Relaxed structures from a DFT study of an ordered monolayer of the amine C12H27N (R-NH2 → RNH2*, R = dodecyl) on bare Ag(111)

They can include metastable forms, forms that only their symmetry keeps from distorting, and reference structures, such as a clean host or a free molecule. Many lattices were held, and may come from another functional. Learned potentials proposed many of the starting structures, and made any amorphous part.

A slab (20 Ag, 24 C, 54 H and 2 N atoms), relaxed in rev-vdW-DF2 with the first 10 atoms held:
100
Lattice="-7.2064 2.4964 0 0 -4.9927 0 0 0 42" pbc="T T F"
Ag -2.882 -3.328 1
Ag 0 -3.328 1
Ag -4.324 -0.832 1
Ag -1.441 -0.832 1
Ag -5.765 1.664 1
Ag -1.441 -4.161 3.354
Ag -5.765 -1.664 3.354
Ag -2.883 -1.664 3.354
Ag 0 -1.664 3.354
Ag -4.324 0.832 3.354
Ag -4.319 -2.546 5.73
Ag -1.46 -2.546 5.722
Ag -5.77 -0.033 5.689
Ag -2.886 -0.027 5.729
Ag -0.001 -0.039 5.69
Ag -7.191 -0.889 8.058
Ag -4.352 -0.887 8.055
Ag -1.43 -0.889 8.056
Ag -5.791 1.605 8.097
Ag -2.879 -3.381 8.167
N -2.935 -3.484 10.562
H -6.975 -1.309 10.598
H -3.757 0.92 10.736
H -2.101 -3.994 10.894
H -3.918 -1.661 10.909
H -2.152 -1.604 11.027
C -3.038 -2.211 11.295
N -7.104 -1.484 11.607
H -6.495 -2.283 11.822
H -5.692 0.083 12.102
H -0.209 -1.993 12.189
C -6.695 -0.31 12.393
C -3.12 -2.398 12.808
H -2.33 -3.11 13.111
H -4.083 -2.888 13.061
H -2.026 -0.607 13.333
H -3.78 -0.403 13.369
C -2.969 -1.113 13.62
C -6.689 -0.632 13.884
H -0.449 -3.599 14.145
H -5.913 -1.396 14.088
H -5.489 1.061 14.519
H -0.026 -1.15 14.573
C -6.456 0.585 14.779
C -2.973 -1.395 15.122
H -2.189 -2.144 15.347
H -3.931 -1.879 15.399
H -1.796 0.312 15.741
H -3.541 0.584 15.801
C -2.758 -0.17 16.006
C -6.461 0.238 16.268
H -0.218 -2.744 16.524
H -5.681 -0.521 16.471
H -5.286 -3.061 16.934
H -7.032 2.199 16.992
C -6.248 1.442 17.187
C -2.757 -0.52 17.494
H -1.98 -1.284 17.688
H -3.721 -1.002 17.754
H -1.563 -3.836 18.161
H -3.305 -3.55 18.229
C -2.529 0.676 18.416
C -6.251 1.074 18.671
H -0.011 -1.902 18.926
H -5.477 0.306 18.86
H -5.053 -2.248 19.35
H -6.795 -1.959 19.415
C -6.02 -2.728 19.601
C -2.53 0.296 19.896
H -1.759 -0.477 20.076
H -3.498 -0.181 20.148
H -1.319 -3.043 20.586
H -3.058 -2.736 20.648
C -2.292 -3.514 20.832
C -6.025 1.885 21.082
H -5.255 1.11 21.264
H -6.994 1.409 21.334
H -4.814 -1.454 21.773
H -6.552 -1.148 21.834
C -5.786 -1.925 22.02
C -2.305 -3.904 22.309
H -1.545 0.306 22.489
H -3.28 0.623 22.554
H -1.078 -2.274 23.019
H -2.81 -1.944 23.069
C -2.057 -2.731 23.257
C -5.797 -2.309 23.5
H -5.044 -3.099 23.679
H -6.775 2.227 23.754
H -4.546 -0.69 24.192
H -6.275 -0.338 24.248
C -5.53 -1.132 24.439
C -2.09 -3.141 24.728
H -1.331 -3.912 24.941
H -3.072 -3.564 24.998
H -1.898 -2.286 25.397
C -5.558 -1.519 25.917
H -4.79 -2.274 26.146
H -6.535 -1.945 26.198
H -5.376 -0.648 26.566

A slab (20 Ag, 24 C, 54 H and 2 N atoms), relaxed in rev-vdW-DF2 with the first 10 atoms held:
100
Lattice="-7.2064 2.4964 0 0 -4.9927 0 0 0 42" pbc="T T F"
Ag -2.882 -3.328 1
Ag 0 -3.328 1
Ag -4.324 -0.832 1
Ag -1.441 -0.832 1
Ag -5.765 1.664 1
Ag -1.441 -4.161 3.354
Ag -5.765 -1.664 3.354
Ag -2.883 -1.664 3.354
Ag 0 -1.664 3.354
Ag -4.324 0.832 3.354
Ag -4.327 -2.548 5.679
Ag -1.433 -2.542 5.74
Ag -5.792 -0.049 5.717
Ag -2.881 -0.038 5.683
Ag -0.007 -0.019 5.741
Ag -4.318 -0.903 7.996
Ag -2.903 -3.393 8.086
Ag -1.46 -0.892 8.078
Ag -5.758 1.602 8.056
Ag -0.009 -3.382 8.234
H -3.963 -0.475 10.272
N -7.013 -1.103 10.673
H -6.053 -1.454 10.8
H -0.455 -4.352 10.928
H -6.506 0.855 11.162
H -2.759 -3.673 11.273
N -3.897 -0.517 11.303
H -1.008 -2.038 11.4
H -3.106 -1.146 11.484
C -7.187 0.072 11.544
H -4.478 1.47 11.648
C -3.596 0.825 11.819
C -6.898 -0.2 13.022
H -5.915 -0.701 13.08
C -3.282 0.757 13.306
H -0.435 -3.413 13.421
H -2.321 0.224 13.447
H -2.446 -2.246 13.519
H -6.152 1.782 13.455
H -0.655 -0.928 13.829
H -4.044 0.129 13.8
H -4.168 -2.346 13.878
C -6.877 1.064 13.882
C -3.208 -2.882 14.004
C -6.532 0.805 15.35
H -5.554 0.288 15.408
C -2.883 -3.026 15.488
H -1.903 -3.531 15.593
H -5.761 -2.206 15.749
H -0.059 -2.395 15.785
H -2.13 -1.02 15.79
H -3.616 -3.708 15.958
H -3.838 -1.213 16.182
H -0.258 0.087 16.153
C -6.481 2.076 16.197
C -2.853 -1.711 16.26
C -2.494 -1.905 17.732
H -5.126 1.323 17.707
C -6.11 1.829 17.659
H -1.507 -2.402 17.801
H -5.349 -1.176 18.046
H -1.747 0.096 18.074
H -6.83 1.12 18.108
H -3.212 -2.607 18.196
C -6.063 -1.888 18.499
H -7.05 -1.387 18.457
C -2.461 -0.609 18.538
H -3.45 -0.114 18.48
H -4.696 -2.624 20.005
C -5.685 -2.128 19.961
C -2.089 -0.827 20.003
H -1.099 -1.322 20.055
H -4.936 -0.135 20.336
H -1.347 -3.821 20.361
H -6.395 2.15 20.415
H -2.799 -1.539 20.462
C -5.646 -0.848 20.795
H -6.635 -0.352 20.751
C -2.054 0.459 20.825
H -3.045 0.95 20.777
H -4.269 -1.568 22.299
C -5.261 -1.076 22.257
H -0.68 -0.255 22.332
C -1.67 0.237 22.287
H -0.938 -2.755 22.623
H -4.527 0.924 22.596
H -5.966 -1.789 22.721
H -2.377 -0.475 22.751
C -1.629 -3.467 23.108
H -2.624 -2.984 23.08
C -5.217 0.211 23.08
H -6.211 0.694 23.056
C -4.795 -0.015 24.531
H -0.237 -4.205 24.614
C -1.21 -3.69 24.56
H -3.817 -0.522 24.583
H -1.942 -4.313 25.096
H -1.117 -2.738 25.107
H -5.521 -0.646 25.066
H -4.709 0.936 25.081

A slab (20 Ag, 24 C, 54 H and 2 N atoms), relaxed in rev-vdW-DF2 with the first 10 atoms held:
100
Lattice="-7.2064 2.4964 0 0 -4.9927 0 0 0 42" pbc="T T F"
Ag -2.882 -3.328 1
Ag 0 -3.328 1
Ag -4.324 -0.832 1
Ag -1.441 -0.832 1
Ag -5.765 1.664 1
Ag -1.441 -4.161 3.354
Ag -5.765 -1.664 3.354
Ag -2.883 -1.664 3.354
Ag 0 -1.664 3.354
Ag -4.324 0.832 3.354
Ag -4.312 -2.54 5.732
Ag -1.467 -2.546 5.715
Ag -5.768 -0.038 5.68
Ag -2.895 -0.016 5.732
Ag -0.005 -0.04 5.682
Ag -7.204 -0.868 8.026
Ag -1.451 -0.883 8.025
Ag -5.778 1.602 8.047
Ag -4.354 -0.887 8.076
Ag -2.889 -3.367 8.241
H -7.169 1.771 10.42
H -6.57 -1.712 10.479
N -2.797 -3.723 10.663
H -1.924 -4.273 10.777
H -3.599 0.646 10.808
N -7.157 -2.375 11.008
H -3.655 -1.963 11.442
H -1.887 -2.02 11.449
C -2.792 -2.626 11.644
C -6.57 -2.652 12.321
H -5.622 1.765 12.262
H -5.431 -0.85 12.732
H -0.073 -0.793 12.878
H -7.181 -0.677 12.917
C -2.802 -3.095 13.106
C -6.338 -1.365 13.107
H -2.007 -3.852 13.24
H -3.755 -3.618 13.316
H -1.661 -1.43 13.882
H -3.404 -1.207 13.994
C -2.604 -1.961 14.116
C -6.223 -1.641 14.602
H -5.423 -2.384 14.784
H -7.16 -2.129 14.937
H -5.019 0.065 15.19
H -6.763 0.343 15.28
C -5.978 -0.413 15.472
C -2.556 -2.427 15.574
H -1.774 -3.203 15.685
H -3.51 -2.926 15.836
H -1.318 -0.816 16.319
H -3.051 -0.5 16.432
C -2.289 -1.291 16.565
C -5.962 -0.775 16.956
H -5.2 -1.558 17.13
H -6.933 -1.241 17.219
H -4.725 0.861 17.651
H -6.461 1.184 17.736
C -5.701 0.396 17.898
C -2.27 -1.736 18.029
H -1.508 -2.527 18.164
H -3.241 -2.207 18.281
H -1.02 -0.129 18.767
H -2.752 0.203 18.865
C -1.996 -0.593 19.009
C -5.705 -0.032 19.365
H -4.956 -0.834 19.511
H -6.685 -0.492 19.603
H -4.445 -3.436 20.119
H -6.175 1.906 20.207
C -5.428 1.102 20.349
C -1.995 -1.03 20.475
H -1.243 -1.83 20.621
H -2.973 -1.49 20.721
H -0.735 -4.425 21.216
H -2.465 -4.079 21.304
C -1.716 0.112 21.454
C -5.444 0.636 21.805
H -4.703 -0.175 21.936
H -6.429 0.181 22.029
H -4.171 -2.796 22.592
H -5.897 -2.429 22.683
C -5.16 1.748 22.813
C -1.727 -0.323 22.92
H -0.983 -1.128 23.072
H -2.711 -0.772 23.16
H -0.454 -3.737 23.669
H -2.177 -3.362 23.725
C -1.446 -4.173 23.897
C -5.182 1.263 24.263
H -4.468 0.427 24.374
H -6.179 0.839 24.488
H -3.836 -2.23 25.097
H -5.556 -1.79 25.192
C -4.848 -2.631 25.272
C -1.492 0.387 25.362
H -0.752 -0.404 25.567
H -2.485 -0.011 25.627
H -1.279 -3.764 26.041
H -4.884 -3.003 26.307

A slab (12 Ag, 12 C, 27 H and 1 N atoms), relaxed in rev-vdW-DF2 with the first 6 atoms held:
52
Lattice="-4.3238 2.4964 0 0 -4.9927 0 0 0 42" pbc="T T F"
Ag 0 -3.328 1
Ag -1.441 -0.832 1
Ag -2.882 1.664 1
Ag -2.883 -1.664 3.354
Ag 0 -1.664 3.354
Ag -1.441 0.832 3.354
Ag -1.444 -2.471 5.732
Ag -2.872 -0.002 5.729
Ag -0.019 0 5.73
Ag -2.886 -3.32 8.047
Ag -0.001 -3.315 8.062
Ag -1.457 -0.805 8.159
H -0.205 -1.417 10.575
H -2.221 -2.791 10.703
N -1.146 -1.014 10.653
H -1.064 -0.095 11.099
C -2.063 -1.91 11.36
H -3.047 -1.406 11.421
H -0.614 -2.856 12.651
C -1.606 -2.37 12.745
H -2.754 0.787 12.729
C -2.588 -3.34 13.401
H -1.453 -1.492 13.401
H -3.577 -2.85 13.502
H -1.141 0.655 14.662
H -3.29 -0.671 14.759
C -2.125 1.153 14.768
H -1.951 -2.974 15.437
C -3.109 0.191 15.431
H -4.09 0.693 15.544
H -1.659 -0.821 16.679
H -3.815 -2.134 16.785
C -2.639 -0.317 16.793
C -3.627 -1.273 17.457
H -2.455 0.546 17.463
H -0.281 -3.261 17.573
H -2.182 -2.295 18.703
C -3.158 -1.785 18.819
H -0.01 -1.104 18.815
H -2.968 -0.924 19.488
C -4.151 2.257 19.483
H -0.806 0.27 19.586
H -0.549 -2.558 20.842
H -2.721 1.239 20.752
C -3.699 1.752 20.853
H -3.519 -2.378 21.523
C -0.376 -1.692 21.509
H -1.353 -1.181 21.597
H -3.286 -0.218 22.82
C -4.251 0.315 22.884
H -0.661 -2.871 23.331
H -4.115 1.159 23.58

A slab (12 Ag, 12 C, 27 H and 1 N atoms), relaxed in rev-vdW-DF2 with the first 6 atoms held:
52
Lattice="-4.3238 2.4964 0 0 -4.9927 0 0 0 42" pbc="T T F"
Ag 0 -3.328 1
Ag -1.441 -0.832 1
Ag -2.882 1.664 1
Ag -2.883 -1.664 3.354
Ag 0 -1.664 3.354
Ag -1.441 0.832 3.354
Ag -1.461 -2.506 5.73
Ag -2.89 0.015 5.728
Ag -4.314 2.488 5.727
Ag -1.45 -0.83 8.048
Ag -0.012 -3.33 8.061
Ag -2.913 1.669 8.162
H -1.755 0.917 10.585
N -2.585 -3.477 10.66
H -1.609 -1.645 10.732
H -3.334 0.97 11.099
C -2.294 -2.234 11.377
H -3.232 -1.648 11.428
H -0.765 -3.012 12.688
C -1.684 -2.396 12.77
H -0.676 -0.482 12.75
H -2.374 -2.967 13.42
C -1.34 -1.059 13.424
H -2.26 -0.45 13.526
H -4.076 0.684 14.684
H -3.991 -1.782 14.759
C -0.671 -1.203 14.791
C -0.317 0.133 15.442
H -1.333 -1.778 15.467
H -1.238 -4.256 15.565
H -3.028 -3.12 16.67
C -3.948 -2.515 16.796
H -2.944 -0.598 16.773
C -3.592 -1.184 17.453
H -0.273 -0.602 17.477
H -0.189 -3.078 17.582
H -1.969 -1.933 18.676
C -2.898 -1.343 18.806
H -1.918 0.587 18.814
H -3.541 -1.944 19.477
C -2.566 -0.014 19.481
H -3.498 0.573 19.602
H -0.949 -0.738 20.73
C -1.891 -0.167 20.845
H -0.946 -3.215 20.863
C -1.595 -3.822 21.522
H -2.534 -0.776 21.508
H -2.539 -3.255 21.62
H -4.305 -2.01 22.825
C -0.944 -3.972 22.896
H -0.749 -2.993 23.361
H -1.59 0.446 23.58

A slab (12 Ag, 12 C, 27 H and 1 N atoms), relaxed in rev-vdW-DF2 with the first 6 atoms held:
52
Lattice="-4.3238 2.4964 0 0 -4.9927 0 0 0 42" pbc="T T F"
Ag 0 -3.328 1
Ag -1.441 -0.832 1
Ag -2.882 1.664 1
Ag -2.883 -1.664 3.354
Ag 0 -1.664 3.354
Ag -1.441 0.832 3.354
Ag -1.457 -2.5 5.729
Ag -2.883 0.022 5.73
Ag -4.31 2.488 5.727
Ag -0.008 -3.331 8.046
Ag -1.441 -0.824 8.058
Ag -2.872 -3.291 8.17
H -3.787 0.376 10.366
N -3.123 1.121 10.613
H -2.24 0.668 10.87
H -0.124 -4.898 11.269
H -2.203 -1.427 11.487
C -3.635 1.968 11.692
C -2.558 -2.119 12.272
H -4.077 1.371 12.515
H -1.683 -2.734 12.562
H -3.967 -0.774 13.21
C -3.079 -1.369 13.499
H -1.746 0.339 13.478
H -3.442 -2.109 14.239
C -2.067 -0.454 14.179
H -1.153 -1.031 14.419
H -3.549 0.717 15.238
H -1.38 -3.033 15.439
C -2.607 0.178 15.461
C -1.627 -3.857 16.134
H -2.884 -0.623 16.172
H -0.671 -4.385 16.323
H -3.116 -2.769 17.269
C -2.15 -3.282 17.449
H -0.969 -1.466 17.439
C -1.18 -2.312 18.122
H -2.38 0.882 18.146
H -0.208 -2.82 18.278
H -2.662 -1.27 19.307
C -1.69 -1.778 19.46
H -0.523 0.046 19.484
H -1.902 -2.629 20.135
C -0.72 -0.819 20.147
H -4.065 1.174 20.278
H -2.185 0.194 21.372
C -1.214 -0.319 21.505
H -0.019 -3.487 21.572
C -0.226 -4.374 22.194
H -1.418 -1.187 22.158
H -3.586 -2.384 22.375
H -0.606 -4.023 23.166

A slab (28 Ag, 24 C, 54 H and 2 N atoms), relaxed in rev-vdW-DF2 with the first 14 atoms held:
108
Lattice="-10.089 -2.4964 0 0 -4.9927 0 0 0 42" pbc="T T F"
Ag -7.206 -5.825 1
Ag -4.324 -5.825 1
Ag -8.648 -3.328 1
Ag -5.765 -3.328 1
Ag -2.882 -3.328 1
Ag 0 -3.328 1
Ag -1.441 -0.832 1
Ag -8.648 -6.657 3.354
Ag -7.206 -4.161 3.354
Ag -4.324 -4.161 3.354
Ag -1.441 -4.161 3.354
Ag -5.765 -1.664 3.354
Ag -2.883 -1.664 3.354
Ag 0 -1.664 3.354
Ag -8.658 -4.984 5.727
Ag -5.757 -5.003 5.726
Ag -2.907 -5.004 5.711
Ag -10.081 -2.503 5.716
Ag -7.231 -2.512 5.721
Ag -4.336 -2.484 5.727
Ag -1.452 -2.5 5.687
Ag -2.878 -3.34 8.045
Ag -1.457 -0.842 8.041
Ag -7.221 -5.836 8.055
Ag -5.782 -3.332 8.073
Ag -0.043 -3.332 8.069
Ag -4.361 -5.813 8.175
Ag -8.687 -3.311 8.154
H -8.007 -4.592 10.441
H -3.247 -1.968 10.421
N -8.5 -3.701 10.579
N -3.746 -1.083 10.57
H -3.037 -5.358 10.757
H -7.806 -3.019 10.904
H -0.311 -1.943 11.031
H -0.524 -4.477 11.067
H -5.669 -4.285 11.181
H -5.58 -1.788 11.268
C -9.612 -3.841 11.529
C -4.738 -1.178 11.646
C -0.082 -4.984 11.948
C -5.243 -4.798 12.066
H -9.336 -6.836 12.293
H -9.305 -4.398 12.438
H -4.383 -4.182 12.398
H -4.335 -1.7 12.54
H -1.945 -0.769 12.739
H -7.151 -5.465 12.835
H -2.154 -3.248 12.797
H -7.193 -2.952 12.995
C -1.104 -5.127 13.078
C -6.266 -4.904 13.197
C -1.648 -3.803 13.613
C -6.722 -3.57 13.782
H -0.802 -3.163 13.932
H -0.637 -0.687 13.916
H -5.839 -5.52 14.013
H -5.84 -2.996 14.125
H -3.472 -4.606 14.466
H -8.548 -4.378 14.617
H -3.612 -2.08 14.6
H -8.736 -6.851 14.688
C -2.609 -3.991 14.788
C -7.701 -3.742 14.943
C -3.12 -2.683 15.39
C -8.246 -2.43 15.5
H -2.103 -4.58 15.578
H -2.26 -2.074 15.735
H -7.406 -6.792 15.849
H -7.205 -4.307 15.758
H -4.943 -3.514 16.206
H -5.126 -5.994 16.34
H -10.078 -3.267 16.292
H -0.192 -3.249 16.426
C -4.094 -2.891 16.548
C -9.237 -2.636 16.644
C -4.633 -1.59 17.139
C -9.788 -6.33 17.227
H -3.596 -3.477 17.344
H -8.748 -3.219 17.45
H -3.787 -0.965 17.49
H -8.947 -5.703 17.583
H -6.457 -2.435 17.937
H -1.533 -4.673 18.01
H -6.66 -4.916 18.087
H -1.704 -2.159 18.211
C -5.615 -1.809 18.29
C -0.683 -4.061 18.373
C -6.163 -5.505 18.884
C -1.214 -2.77 18.993
H -5.12 -2.394 19.087
H -5.323 -4.877 19.239
H -0.195 -4.668 19.16
H -0.362 -2.165 19.359
H -7.98 -6.364 19.681
H -8.199 -3.833 19.834
H -3.053 -3.597 19.772
C -7.145 -5.731 20.034
H -3.192 -1.071 20.039
C -2.193 -3.007 20.143
C -7.697 -4.43 20.614
H -6.642 -6.31 20.831
C -2.692 -1.713 20.782
H -1.704 -3.636 20.91
H -6.888 -3.808 21.031
H -1.854 -1.136 21.205
H -8.427 -4.616 21.418
H -3.41 -1.908 21.595

A slab (28 Ag, 24 C, 54 H and 2 N atoms), relaxed in rev-vdW-DF2 with the first 14 atoms held:
108
Lattice="-10.089 -2.4964 0 0 -4.9927 0 0 0 42" pbc="T T F"
Ag -7.206 -5.825 1
Ag -4.324 -5.825 1
Ag -8.648 -3.328 1
Ag -5.765 -3.328 1
Ag -2.882 -3.328 1
Ag 0 -3.328 1
Ag -1.441 -0.832 1
Ag -8.648 -6.657 3.354
Ag -7.206 -4.161 3.354
Ag -4.324 -4.161 3.354
Ag -1.441 -4.161 3.354
Ag -5.765 -1.664 3.354
Ag -2.883 -1.664 3.354
Ag 0 -1.664 3.354
Ag -8.657 -4.985 5.716
Ag -5.782 -4.996 5.693
Ag -2.886 -4.984 5.729
Ag -10.087 -2.496 5.712
Ag -7.22 -2.491 5.711
Ag -4.316 -2.517 5.719
Ag -1.463 -2.512 5.738
Ag -4.369 -5.832 8.021
Ag -10.072 -5.827 8.092
Ag -7.221 -5.825 8.114
Ag -8.661 -3.329 8.133
Ag -5.808 -3.339 8.055
Ag -1.427 -0.827 8.054
Ag -2.89 -3.298 8.173
H -3.508 -4.668 10.396
N -3.138 -3.714 10.489
H -5.992 -1.681 10.634
H -1.156 -4.303 10.842
H -1.106 -1.826 10.792
H -3.914 -3.156 10.889
H -6.687 -3.036 11.208
C -1.95 -3.736 11.362
N -5.94 -2.36 11.408
C -1.449 -2.343 11.711
H -2.292 -1.748 12.112
H -5.089 -4.871 12.225
H -9.516 -5.347 12.308
H -2.175 -4.275 12.302
H -9.66 -2.864 12.608
H -7.148 -6.149 12.741
C -6.171 -1.684 12.696
C -0.333 -2.398 12.757
H -4.084 -1.215 12.808
C -5.045 -5.687 12.972
C -10.075 -3.542 13.378
H -6.191 -2.455 13.488
H -0.645 -3.081 13.57
H -0.92 -0.57 13.736
H -3.892 -3.335 13.845
H -8.145 -4.074 14.202
C -5.049 -5.085 14.376
H -2.924 -4.698 14.42
H -8.437 -6.587 14.576
H -5.995 -4.538 14.551
C -3.866 -4.143 14.603
C -9.108 -3.655 14.557
H -5.024 -5.898 15.129
H -9.507 -4.391 15.28
C -8.852 -2.335 15.282
H -2.654 -1.783 15.453
H -9.82 -6.911 15.626
C -3.816 -3.53 15.998
H -1.684 -3.141 16.037
H -6.967 -2.943 16.144
H -4.756 -2.976 16.19
C -2.63 -2.59 16.212
H -7.143 -5.452 16.466
C -7.914 -2.479 16.481
H -3.783 -4.339 16.754
H -1.433 -5.22 17.137
C -7.597 -6.155 17.188
H -8.35 -3.191 17.206
H -8.539 -5.679 17.524
C -2.617 -1.978 17.611
H -0.488 -1.596 17.741
H -3.562 -1.423 17.77
C -1.439 -1.045 17.885
H -5.756 -1.884 18.06
H -5.719 -4.385 18.297
C -6.662 -6.33 18.384
H -2.619 -2.792 18.363
H -0.298 -3.678 18.891
C -6.244 -5.016 19.041
H -7.146 -1.987 19.137
H -7.146 -4.446 19.335
C -1.483 -0.452 19.293
H -2.432 -4.89 19.424
H -9.45 -2.561 19.475
C -0.316 -4.515 19.617
H -4.465 -5.81 19.972
H -1.512 -1.275 20.033
H -4.365 -3.268 20.159
C -5.347 -5.213 20.264
H -9.251 -4.673 20.662
C -4.895 -3.898 20.893
H -5.884 -5.819 21.016
C -0.373 -3.954 21.038
H -1.327 -3.41 21.174
H -8.329 -6.065 21.277
H -5.758 -3.318 21.258
C -9.288 -5.527 21.361
H -4.217 -4.063 21.745
H -0.397 -4.793 21.758
H -9.357 -5.121 22.383

A slab (28 Ag, 24 C, 54 H and 2 N atoms), relaxed in rev-vdW-DF2 with the first 14 atoms held:
108
Lattice="-5.7651 -4.9927 0 1.4413 -7.4891 0 0 0 42" pbc="T T F"
Ag -4.324 -10.818 1
Ag -2.882 -8.321 1
Ag 0 -8.321 1
Ag -4.324 -5.825 1
Ag -1.441 -5.825 1
Ag -2.882 -3.328 1
Ag 0 -3.328 1
Ag -4.324 -9.153 3.354
Ag -1.441 -9.153 3.354
Ag -2.883 -6.657 3.354
Ag 0 -6.657 3.354
Ag -4.324 -4.161 3.354
Ag -1.441 -4.161 3.354
Ag 0 -1.664 3.354
Ag -2.911 -9.978 5.704
Ag -4.347 -7.477 5.702
Ag -1.453 -7.487 5.748
Ag 1.396 -7.485 5.735
Ag -2.903 -4.99 5.683
Ag -0.022 -4.986 5.698
Ag -1.47 -2.471 5.728
Ag -2.941 -3.344 8.045
Ag -4.361 -10.791 8.101
Ag -2.92 -8.306 8.06
Ag -4.355 -5.801 8.053
Ag -1.473 -5.789 8.08
Ag -0.045 -3.327 8.052
Ag -0.011 -8.299 8.213
H -4.264 -7.267 10.359
H -2.233 -2.268 10.43
N -0.562 -8.768 10.589
H -1.468 -8.281 10.658
H -4.12 -8.834 10.843
N -3.643 -7.925 10.848
H -4.145 -12.051 11.208
H -1.906 -6.021 11.447
H -0.375 -1.885 11.749
H 0.072 -6.47 11.812
C -1.187 -1.139 11.806
H -3.455 -5.32 11.904
C 0.851 -7.234 11.986
C -3.328 -7.466 12.202
C -2.706 -6.074 12.21
H -2.613 -8.181 12.644
H -0.336 -8.88 12.714
H -2.845 -10.554 12.92
H -4.212 -7.465 12.878
H -0.686 -4.276 13.018
C -4.33 -12.055 13.391
H -4.403 -9.894 13.431
H -2.233 -3.595 13.527
C -3.674 -10.698 13.642
C -2.154 -5.76 13.598
H -5.037 -5.369 13.589
C -1.502 -4.391 13.759
H -1.418 -6.539 13.872
H 0.63 -7.213 14.138
H -2.968 -5.856 14.344
H -1.644 -9.051 14.642
H -5.224 -7.707 14.712
C -3.148 -10.546 15.073
H -3.194 -8.381 15.152
C -0.956 -4.203 15.175
H -1.003 -2.038 15.225
H -3.876 -3.874 15.289
C -2.479 -9.2 15.355
H -0.236 -5.015 15.393
C -0.288 -2.856 15.431
H -3.986 -10.691 15.784
H -1.782 -4.342 15.9
H -0.42 -7.601 16.323
H -3.983 -6.261 16.403
C -1.948 -9.063 16.782
H -1.953 -6.896 16.831
H -5.513 -5.552 16.915
C 0.249 -2.723 16.855
C -1.253 -7.725 17.043
H -2.688 -2.401 16.996
H -4.818 -8.549 17.061
C -4.817 -6.385 17.123
H -2.782 -9.187 17.499
H -0.584 -2.851 17.574
H 0.849 -6.161 18.004
H -2.716 -4.837 18.096
C -0.713 -7.584 18.467
C -4.28 -6.259 18.547
H -0.669 -5.417 18.503
H -4.237 -4.094 18.587
H -0.028 -8.424 18.683
C 0.011 -6.262 18.721
H -3.594 -7.1 18.756
C -3.558 -4.938 18.809
H -1.546 -7.688 19.189
H -5.114 -6.371 19.266
H -3.621 -9.711 19.681
H -1.437 -3.394 19.758
C 0.549 -6.129 20.147
C -3.027 -4.806 20.237
H 0.648 -3.95 20.244
C -4.462 -9.815 20.386
H 1.209 -6.988 20.363
H -2.921 -2.626 20.354
H -2.371 -5.668 20.455
C -2.266 -3.502 20.477
H -0.289 -6.213 20.863
H -3.868 -4.882 20.95
H -4.05 -9.762 21.407
H -1.837 -3.461 21.491
